First-principles data

Task: estimate the rSCAN result for Ba3SrGe2O6 (space group P-3m1) (+1% biaxial strain in the (10-10) plane).
Answer: hole mass (harmonic mean over directions) 0.993 m_e

As measured, SiC (6H, P63mc) has a hole mass of 1 m_e (p-type, Hall measurements).
Q: What does GFN1-xTB (tight binding) give for 6H-carborundum (under +0.75% shear between [11̄00] and [112̄0])?
A: The hole mass (harmonic mean over directions) is 0.888 m_e, the energy relative to the unstrained cell is 0.271 meV/atom and the shear stress is 1.026 GPa.

Task: estimate the PET-OMat-S (machine-learned potential) result for MgBe3Se4 (space group P-43m) (-1.5% biaxial strain in the (001) plane).
Answer: energy relative to the unstrained cell 2.895 meV/atom and mean in-plane stress, positive in tension -1.599 GPa

Q: What does MVS give for NiIn2O4 (space group Fd-3m) (spins ferromagnetic)?
A: The net magnetic moment is 0.29 μB per atom.

Task: estimate the mBEEF result for AgCuHgGeSe4 (space group Aem2).
Answer: calculated band gap 0.00 eV

Task: estimate the rev-vdW-DF2 result for trigonal Mo₄SnS₆Se₄ (space group P3m1, #156) (at a pressure of 0.5 GPa).
Answer: volume 19.4 Å³ per atom

Task: estimate the r²SCAN result for cubic RhIn₂ (space group Fm3̄m, #225).
Answer: Poisson's ratio (Hill average) 0.365, longitudinal speed of sound in a polycrystal 4.125 km/s, transverse speed of sound in a polycrystal 1.902 km/s and elastic Debye temperature 231.0 K

Q: What does r²SCANh give for trigonal Hf₂Pt₂S₃Se₅ (space group P3m1, #156)?
A: The calculated smallest direct gap is 1.770 eV.

Q: What does HSE give for orthorhombic V₂MoO₈ (space group Cmm2, #35) (uniaxial strain ∥ [100]: -0.75%)?
A: The calculated smallest direct gap is 2.590 eV.

Task: estimate the evGW@r²SCAN result for K2RbAsF6 (space group Fm-3m).
Answer: calculated smallest direct gap 7.494 eV and median energy of the optical transitions 14.75 eV

Task: estimate the GGA-PBEsol result for hexagonal Zr₂SiC (space group P6₃/mmc, #194) (under biaxial strain of +1% in the (0001) plane).
Answer: density of states within about 0.2 eV of the Fermi level 0.362 states/eV per atom, energy relative to the unstrained cell 2.847 meV/atom and mean in-plane stress, positive in tension 2.825 GPa

Q: What does GGA-PBEsol give for orthorhombic TaNbIr (space group Fmmm, #69)?
A: The density of states within about 0.2 eV of the Fermi level is 0.828 states/eV per atom, the shear modulus (Hill average) is 81.55 GPa, the Young's modulus (Hill average) is 220.4 GPa, the Poisson's ratio (Hill average) is 0.351, the longitudinal speed of sound in a polycrystal is 4.854 km/s and the transverse speed of sound in a polycrystal is 2.325 km/s.